[PBEsol] Ca2Zn7Al (P-4m2, no. 115): heat of formation = -0.24 eV atom⁻¹